Simulation summary

G0W0 from r²SCAN predicts that Mo1 S3 Se1 W1 [P3m1, no. 156] (start: r²SCAN) has a lowest direct r2SCAN+G0W0 bandgap of 1.90 eV and an E_g,dir − E_g (G0W0 on r2SCAN) of 0.22 eV.
HSE06 gives HgCrO4 [I41/amd] a computed band gap of 3.17 eV.
r²SCAN gives L21 TiMnCo2 a highest magnetic moment on any atom of 3.35 μB, a saturation magnetization of 1.17 T, a magnitude of the spin polarization at the Fermi level of 84 % and an energy of the lowest non-ferromagnetic order relative to the ferromagnetic state of 122 meV per magnetic atom.
HSE06 gives hexagonal GeSb2Te4 [R-3m] a computed minimum direct band gap of 0.59 eV.
r²SCAN gives Ba1 Sn5 [P6/mmm, no. 191] an electrical resistivity due to phonon scattering at 300 K in the direction of highest conductivity, calculated with r²SCAN of 40.73 uOhm cm.
r²SCAN+rVV10 predicts that In1 Rb1 Si2 Te6 [P1, no. 1] has a ΔE_f of -0.42 eV/atom.
r²SCAN predicts that B2 O12 Pb3 Ti3 [P31m, no. 157] has a computed band gap of 2.87 eV.
r²SCAN+rVV10 predicts that ThZrSb [I4/mmm] has a volume of 26.8 Å^3/atom.
r²SCAN+rVV10 predicts that Ac2 Sr1 Te3 [Immm, no. 71] has a ΔE_f of -1.84 eV/atom.
r²SCAN gives NaTiNi2 [Fm-3m] a crystal density of 5.65 g cm⁻³, a formation energy with respect to competing phases of 617 meV atom⁻¹, an E_coh per atom of 3.48 eV/atom and a DOS(E_F) of 0.75 per eV per atom.
an independent-particle absorption spectrum (r²SCAN, shifted to HSE06's gap) predicts that Ca1 Cd1 O2 [I41/amd, no. 141] has a high-frequency dielectric constant ε_∞ in the independent-particle approximation of 4.10, a long-wavelength birefringence in the independent-particle approximation of 0.011, a long-wavelength refractive index (IPA) of 2.03, a difference in optical absorption threshold between polarizations of 0.09 eV and a computed absorption onset offset E_onset − E_g of 1.01 eV.
DD-RSH-CAM with spin-orbit coupling predicts that TlF-I [P4/nmm, no. 129] has a computed DD-RSH-CAM direct–fundamental gap difference E_g,dir − E_g of 0.12 eV.